First-principles data

* Ba2CoGe (space group Cm, no. 8): HSE (remark: doubtful) magnetization M 0.48 Bohr magnetons per atom
* Ca2MnO3 (space group P-3m1, no. 164): optB88-vdW magnetization M 0.83 Bohr magnetons per atom
* VOsPt2 (space group P4/mmm, no. 123): optB88-vdW magnetization M 0.07 Bohr magnetons per atom
* rhombohedral bismuth iron oxide, -1% (10-10) biaxial strain: r2SCAN+rVV10 magnetization M 0.00 Bohr magnetons per atom [experiment: BiFeO3 (perovskite): saturation moment per atom = 0.01 μB (in a saturating field, 5 K, weak ferromagnetism of canted antiferromagnet, epitaxial film, SQUID magnetometry)]
* O (space group P42/mnm): DFT-LDA magnetization M 1.00 Bohr magnetons per atom
* CoNi3Cu2 (space group P3m1, no. 156): LAK magnetization M 0.65 Bohr magnetons per atom
* Mn2CoAl (space group F-43m, no. 216), +1.5% shear deformation between [110] and [001]: optB86b-vdW (remark: doubtful: the run may have ended in a false, metastable or unconverged electronic or spin state) magnetization M 1.66 Bohr magnetons per atom [experiment: unstrained Mn2CoAl (inverse Heusler, F-43m): saturation moment per atom = 0.5 μB]
* B2 NiMn (space group Pm-3m, no. 221): mBEEF magnetization M 2.44 Bohr magnetons per atom
* EuZn (space group P4/mmm, no. 123): r²SCAN magnetization M 0.00 Bohr magnetons per atom
* TiFe2Co2Au (space group Imm2, no. 44), +2% (001) biaxial strain: r²SCAN (remark: doubtful) magnetization M 1.23 Bohr magnetons per atom
* Ca4Mn4Sn3Ge (space group I4mm), on the lattice of Sr4Mn4Sn3Ge: r²SCAN magnetization M 1.47 Bohr magnetons per atom
* CaAuMnSi2 (space group I-4m2, no. 119): HSE magnetization M 0.84 Bohr magnetons per atom
* VMnIrNi (space group Pmmm, no. 47), +2% strain applied along the [100] axis: WC (remark: doubtful) magnetization M 0.45 Bohr magnetons per atom
* ordered Zr0.5Ti0.5F3 (space group Fm-3m, no. 225): GGA-PBEsol (remark: not the ground state) magnetization M 0.25 Bohr magnetons per atom
* Zr2VAl3 (space group R-3m), -1.2% uniaxial strain along [0001]: HSE magnetization M 0.30 Bohr magnetons per atom
* Ta2TiFe3Co3Si3 (space group Imm2): GGA-PBEsol magnetization M 0.42 Bohr magnetons per atom
* HfVSe2Te2 (space group P-3m1, no. 164): r2SCAN+D3(BJ)+SOC magnetization M 0.21 Bohr magnetons per atom
* Mn3PtAs (space group P-4m2, no. 115): TM (remark: doubtful: the cell isn't fully relaxed) magnetization M 0.00 Bohr magnetons per atom
* CrSn4 (space group Im-3m, no. 229), in the unit cell of CrAl4: GGA-PBEsol magnetization M 0.32 Bohr magnetons per atom
* AcCuSO6 (space group P312, no. 149): AM05+U magnetization M 0.22 Bohr magnetons per atom
* CoNi2 (space group I4/mmm, no. 139), -1% (001) biaxial strain: mBEEF magnetization M 1.06 Bohr magnetons per atom
* Ni5Ag (space group P4/mmm, no. 123), in the unit cell of Pd5Ag: r2SCAN+SOC (remark: doubtful: a control may not isolate what it is meant to, or may not be quite as described) magnetization M 0.63 Bohr magnetons per atom
* Mn4Al3Si (space group P4/mmm), +0.75% biaxial strain in the (001) plane: GGA-PBEsol magnetization M 0.76 Bohr magnetons per atom
* CdNiC2O6 (space group R-3, no. 148), -1% (0001) biaxial strain: TASK magnetization M 0.20 Bohr magnetons per atom
* TaRu3Co2 (space group P-6m2, no. 187): PBEsol+SOC magnetization M 0.39 Bohr magnetons per atom
* manganese disilicide (space group P4/mmm, no. 123): DFT-LDA magnetization M 0.00 Bohr magnetons per atom
* MnRu2Sn (space group R-3m, no. 166): r²SCAN magnetization M 0.00 Bohr magnetons per atom
* ScNb2Mn3 (space group P4/mmm, no. 123), at p = 4 GPa: SCAN (remark: doubtful: the cells may be in different spin or electronic states, so their differences needn't come from the stated change) magnetization M 1.02 Bohr magnetons per atom
* rhombohedral lanthanum iron oxide (space group R-3c, no. 167): BEEF-vdW magnetization M 0.68 Bohr magnetons per atom [experiment: LaFeO3 (orthorhombic perovskite, Pnma): saturation moment per atom = 0.0088 μB (single crystal, in a saturating field, weak ferromagnetic moment of canted antiferromagnet)]
* Ca2VO4 (space group I4/mmm, no. 139), in the unit cell of Sr2VO4: GGA-PBEsol magnetization M 0.12 Bohr magnetons per atom
* NiIr3 (space group Pm-3m): GGA-PBEsol (remark: doubtful) magnetization M 0.36 Bohr magnetons per atom
* CaFe2Si2 (space group I4/mmm): GGA-PBEsol magnetization M 0.27 Bohr magnetons per atom